Computed values

* Pca2₁ Hf$_{0.5}$Zr$_{0.5}$O$_2$ with Sc on 9.38% and V on 9.38% of the cation sites, zero pressure, one Hf$_{13}$Zr$_{13}$Sc$_3$V$_3$O$_{64}$ SQS: r²SCAN+rVV10 Bader charge of Sc (average) 2.13 e, Bader charge of Hf (average) 2.72 e, Bader charge of Zr (average) 2.69 e, Bader charge of V (average) 2.36 e, Bader charge of O (average) -1.31 e
* non-crystalline TiO$_2$, reaction Ti-O + H2S → Ti-SH + H-O of one molecule with one Ti-O bond, one bond chosen for a low-lying TS, d(Ti–O) = 1.88 Å, ∠Ti–O–Ti = 94° and 131° from this bond, 6 O on the attacked Ti, 3 Ti on the leaving O: rev-vdW-DF2 on r²SCAN+rVV10 geometries (remark: barely checked against measurements; a learned potential made the glass; other bonds change too; probably about 0.2 eV too low, to judge by coupled cluster on molecules; the search is unsure in glasses with a metal; the attacked bond doesn't fully break; a higher saddle may lie on the way) activation energy relative to the molecule's lowest-energy state next to the bond 0.52 eV